Task: estimate the r2SCAN meta-GGA result for tetragonal CsO<sub>2</sub> (0 0 1) (14.3 Å film).
Answer: N(E) within ~0.2 eV of E<sub>F</sub> 2.205 states/eV per atom

Q: What does HSE06 hybrid DFT give for 2H-AlP (10-10) (10.1 Å film)?
A: The ionisation energy is 6.2 eV.

Task: estimate the DFT (PBEsol) result for Ga<sub>5</sub>P<sub>3</sub>As<sub>2</sub> (11-20) in R3m (7.8 Å film).
Answer: CBM depth below vacuum 4.2 eV

Q: What does HSE06@PBE give for the neutral tellurium vacancy (VTe) (site 2 of 4) in Cd<sub>3</sub>SeTe<sub>2</sub> in P3m1 (36-atom cell)?
A: The calculated largest gap near E<sub>F</sub> is 0.995 eV and the calculated E<sub>LUMO</sub> − E<sub>HOMO</sub> is 0.995 eV.

Task: estimate the r2SCAN+D3(BJ) result for a sheet of BeSiCS (remark: doubtful).
Answer: ionisation energy 5.0 eV

Task: estimate the DFT (PBEsol) result for ScTi<sub>3</sub>N<sub>4</sub> in R-3m.
Answer: ΔE<sub>f</sub> -2.0 eV/atom

Task: estimate the DFT (PBEsol) result for a neutral gold-on-indium antisite (AuIn) (4-fold site) in RbAu<sub>4</sub>In<sub>6</sub> in P-6m2 (33-atom cell) (remark: doubtful).
Answer: N(E) within ~0.4 eV of E<sub>F</sub> 0.315 states/eV per atom

Task: estimate the DFT-LDA result for Li3PSe3S in Cm.
Answer: cell volume per atom 21 Å³/atom

Task: estimate the PBE+D3(BJ) result for a sheet of BiGaTa<sub>2</sub>Se<sub>8</sub> in P2 (1 layer).
Answer: mean nearest-neighbor separation 2.545 Å, height difference Δz between the highest and lowest atoms 3.231 Å, length of lattice vector a 6.364 Å and cell length b 7.934 Å

Q: What does optB86b-vdW+U give for a (001) film of HfTiO<sub>4</sub> (about 7 Å thick (on the ordered crystal's own axes))?
A: The ionisation energy is 7.4 eV.

Task: estimate the vdW-DF-cx result for a sheet of Sn<sub>3</sub>PtSe<sub>8</sub> in C2/m (1 layer) (remark: doubtful: it includes the strain energy of another functional's geometry).
Answer: ΔE<sub>f</sub> -0.3 eV/atom

Task: estimate the DFT (PBEsol) result for PdNiGe (0 0 1) in P4/nmm (12.4 Å film).
Answer: mean nearest-neighbor separation 2.418 Å, distance between the top and bottom atomic planes of the slab 10.30 Å and shortest interatomic distance 2.355 Å

Task: estimate the DFT (PBE) result for the (010) surface of brookite TiO2 in Pbca (4.6 Å film).
Answer: CBM depth below vacuum 4.7 eV
In experiments on TiO2 (rutile, P42/mnm), the electron affinity is 3.9 eV (approximate).

Q: What does PBE+D3(BJ) give for Ga<sub>2</sub>NP (11-20) in P3m1 (5.3 Å film)?
A: The ionisation energy is 5.4 eV.

Q: What does rSCAN give for Cd<sub>2</sub>HgS<sub>3</sub> in P3m1?
A: The calculated largest gap near E<sub>F</sub> is 0.723 eV and the calculated E<sub>LUMO</sub> − E<sub>HOMO</sub> is 0.723 eV.

Task: estimate the DFT (PBEsol) result for Sn substituting for As in In2GaAsSb2 in Pmn21 (1 in 4).
Answer: energy of substitution 1.0 eV